formula, space group, system, functional, remark, result
bare Pt(111), -, "one impact of a neutral 4 eV Xe atom, incident at 45° from the normal, on a line that passes 1.59 Å from Pt at the top and 1.69 Å from Pt at the top, slab at 0 K", r2SCAN molecular dynamics, "one trajectory, not a mean", maximum xenon penetration past the outermost surface atom (negative if short of it) -1.98 Å; closest approach d_min of the incident particle to any Pt atom 2.36 Å; largest kinetic energy acquired by a recoiling Pt atom of the target 0.49 eV
"IrCl(CO)2/IrSi(011), Si-terminated, axes b < a < c", -, -, rev-vdW-DF2, -, net charge of the adsorbed species by Bader analysis -0.99 e; Δφ on adsorption at 1.57 nm² per adsorbate 0.17 eV; wavenumber of the stiffest harmonic adsorbate mode 2032 cm⁻¹
amorphous SiCN:H dielectric whose H atomic fraction is 21% (represented by Si46N32C26H28), -, "reaction Si-H + HF → Si-F + H2 of one molecule with one Si-H bond, at one Si–H bond of length 1.48 Å chosen for an energetically low product, with nearest neighbours 1 H and 3 N for the attacked atom and 1 Si for the leaving atom", PBE0-D3(BJ) on r2SCAN+rVV10 geometries, not checked against measurements; the glass is a bond-switching model; this glass's gap and easiest reactions may be those of defects, pre-reactive complex energy relative to the separated reactants (free molecule and empty glass) -0.42 eV
"dehydrated amorphous SiO2 with strained, exposed Si sites and 1.4 free OH/nm²", -, "surface Si atom (bonded to 3 O, and to F of the adsorbate; 1.5 Å below the adsorbate-free surface's top heavy atom) beside reacted F2 (split into 2 × F (on Si)), coverage = 0.69/nm2", PBEsol ΔSCF on r2SCAN+rVV10 geometries, "its lab check passed, but had no case like this; one small patch, and a learned potential made the glass; the surface is metastable, as it has a lower form; other products may be lower", "Si 2p3/2 core ionization energy (relative to the vacuum level of the surface with no adsorbate, calibrated using one experimental peak) 109.29 eV; binding energy offset of the silicon 2p3/2 photoemission peak from the substrate's own peak 0.72 eV"
"Mo(110), with half a layer of O in threefold hollows (2×1)", -, "O atom (bonded to C, and to Mo of the surface) of intact adsorbed CO2, coverage 0.89 per nm²", r2SCAN on r2SCAN+rVV10 geometries, -, ground-state Bader charge of O -1.12 e; Bader charge of O with the core hole (hole charge included) -0.73 e; adsorbate's uptake of Bader electrons in response to core ionisation (overstates the charge transfer) 0.76
OH⁻-mediated Si–O bond scission in the SiO2 model cluster Si(OH)3-OSiH3 in water, -, "1 M etchant, 3 more waters treated explicitly, associative channel", ωB97M-V/SMD//B3LYP-D4, this method missed its lab check; the change with temperature is unreliable, Gibbs energy of activation at 80 °C taken as the largest increase from the reactants or any preceding minimum 56.6 kJ/mol; base-10 logarithm of the per-bond Eyring rate in s⁻¹ at 80 °C and an etchant concentration of 1 mol L⁻¹ 4.5
gaseous GaMe2(tBu), -, name: (tert-butyl)dimethylgallium, ωB97M-V//ωB97X-D3(BJ), -, cation relaxation energy (E_relaxed − E_neutral geometry) -0.95 eV
Hf0.5Zr0.5O2 (polar orthorhombic Pca2₁) doped with Mg on 6.25% of the cation sublattice and charge-balanced by vacancies on 3.12% of O sites, -, "(001) film, -2% biaxial strain, Hf15Zr15Mg2O62 SQS cell, single domain, axis 1 = long axis, axis 3 ∥ P (fluorite reference)", PBEsol, not checked against measurements, C11 372 GPa; C22 386 GPa; C33 404 GPa; C23 149 GPa; C13 117 GPa; C12 181 GPa
Rh, -, -, RPBE, not checked against measurements, "S_F, summed over both spins 92.3 Å⁻²; ⟨v_F⟩ 6.35 ×10⁵ m/s; density of states at the Fermi level 1.38 states/(eV atom)"
the transition state of the gas-phase silylation SiH(CH3)3 + SiH4 → CH3SiH(CH3)SiH3 + CH4, -, singlet path, ωB97X-D3(BJ), -, distance between the H and C atoms of the bond being made 1.32 Å; Mayer bond order between the bond-forming H and C atoms 0.43
gas-phase reaction Al(CH3)ClF → AlF + CH3Cl, -, -, PBE0-D3(BJ), not checked against measurements, 298 K enthalpy of reaction 285.4 kJ/mol; entropy change of the reaction at 298 K and 1 bar 118 J/(mol K)
a regular Si-O bond near the interface of amorphous SiO2 on amorphous InGaZnO4, -, "0.1 Å into the amorphous InGaZnO4 from interface 2, total charge 0, reaction: Si-O + H2 → Si-H + H-O", HSE06, one path at one site in one model; an end point may not be fully relaxed; the path dips below its start; not checked against measurements, "initial-state energy, E_IS, with the lone neutral site and H2 in the gas phase as the energy zero 0.33 eV"
Pd3As, I-4, r2SCAN structure, r2SCAN + SOC + Boltzmann transport with a constant mean free path, the same calculation in r2SCAN missed its lab check; the mean Hall coefficient's sign depends on the scattering that is assumed; so anisotropic that a polycrystal's value can lie far from the mean, low-field ordinary Hall constant at 295 K for a field applied along the a direction (positive if hole-like) 0.785 ×10⁻¹⁰ m³/C; weak-field ordinary Hall constant at 295 K for a c-axis field (positive if hole-like) -5.89 ×10⁻¹⁰ m³/C; direction-averaged ordinary low-field Hall coefficient R_H at 295 K (negative for electrons) -1.44 ×10⁻¹⁰ m³/C
amorphous InGaZnO_x (In/Ga/Zn molar ratio 2/1/1), -, "O atom (bonded to 2 In and 2 Zn; 2.89 Å from the defect) at interstitial H (charge -1; as a hydroxyl; nearest metals Zn at 2.4 Å, Zn at 2.5 Å, In at 2.6 Å, In at 2.8 Å and In at 3.0 Å)", LAK on r2SCAN geometries, "such values missed their lab check; a learned potential made the glass; metals trap two of the electrons, and in HSE06 such forms are almost never as stable as charge +1", ¹⁷O QCC (C_Q) -2.62 MHz
Mo substituting for Ru at the Σ5 (310)[001] symmetric tilt grain boundary in CsCl-type RuAl, -, 1.18 solute atoms per nm², r2SCAN, not checked against measurements, "most-stable-site segregation energy, bulk RuAl same-site reference, negative when bound -1.17 eV"
InAs, #216, "1/2[1-10](111) slip, shuffle set, 3% tensile strain normal to the slip plane, including work against the constant normal stress", r2SCAN, -, Burgers vector magnitude of the slip 4.320 Å
the gas-phase dissociation GaMe2Et⁻ → GaMe2⁻ + C2H5, -, -, ωB97M-V//ωB97X-D3(BJ), not checked against measurements; the ion is at best metastable, reaction energy for dissociation at 0 K 1.85 eV
beta-Si3N4, P63/m, "C on N's site next to Ge on Si's site, charge +1, on the N site with 3 Si at 1.73 Å, atom: Ge with 3 N at 1.82 to 1.83 Å and 1 C at 1.95 Å, part of the defect", r2SCAN, -, ground-state Bader charge of Ge 2.02 e
gaseous Pt(CO)3(PMe3), -, -, PBE0-D3(BJ), -, dipole moment μ 5.22 D; highest occupied molecular orbital (HOMO) energy -6.21 eV; calculated ΔE_HOMO-LUMO 5.73 eV; ZPE 363.1 kJ/mol; S⦵(298 K) 519 J/(mol K); harmonic wavenumber of the strongest infrared band 2093 cm⁻¹
decomposition of surface-bound CHCHCHCCHCHO to surface-bound CHCHCHCCHCO and hydrogen adatom on Ir(111), -, -, harmonic transition-state theory on r2SCAN+rVV10//rev-vdW-DF2, the same calculation in rev-vdW-DF2 missed its lab check on barriers, "log10(k_f/s⁻¹) at 200 °C 11.2; log10(k_f/s⁻¹) at 300 °C 11.5; log10(k_f/s⁻¹) at 400 °C 11.7; log10 of the site-normalized backward rate constant in s⁻¹ at unit coverages, 300 °C 5.3"
amorphous In-Ga-Zn oxide (In:Ga:Zn = 1:3:6), -, "O atom (neighbours Zn at 1.91 Å (which has 3 O), Zn at 1.95 Å (4 O), Zn at 1.98 Å (4 O), Zn at 2.02 Å (4 O); H at 2.30 Å; 2.3 Å from the defect) at interstitial H (charge 0; as H on metal; nearest metals Zn at 1.8 Å, Zn at 1.8 Å, Ga at 2.4 Å, Ga at 2.7 Å and Zn at 3.0 Å)", r2SCAN, a learned potential made the glass; the structure isn't a minimum in HSE06; this form is never the stable one in HSE06, Fermi contact coupling A_iso of ¹⁷O -37.6 MHz; smallest-magnitude principal component of the oxygen-17 hyperfine interaction -9.4 MHz; principal ¹⁷O hyperfine coupling constant of intermediate magnitude -10.0 MHz; principal ¹⁷O hyperfine coupling constant of largest magnitude -93.3 MHz
ZnBaGe, #194, at the r2SCAN equilibrium geometry, PBEsol, -, "a-axis ρ₀λ figure of merit in the constant-mean-free-path approximation 41.9 ×10⁻¹⁶ Ω m²; product of bulk resistivity and electron mean free path for current along c, with constant mean free path 107 ×10⁻¹⁶ Ω m²; resistivity times electron mean free path (same λ for all states, from the directional mean of the conductivity) 52.6 ×10⁻¹⁶ Ω m²"
pair of neutral Mg and Ti atoms in vacuum, -, "lowest state found, head-on (180° c.m. scattering), c.m. energies", scalar-relativistic PBE0, not checked against measurements, distance of closest approach r_0 at E = 1000 eV 0.4193 Å; distance of closest approach r_0 at E = 3000 eV 0.2637 Å
"dissociative electron ionisation of an isolated BeO molecule (products: Be, O⁺, 2 e⁻)", -, -, ωB97M-V//ωB97X-D3(BJ), not checked against measurements, 0 K thermochemical threshold energy 18.26 eV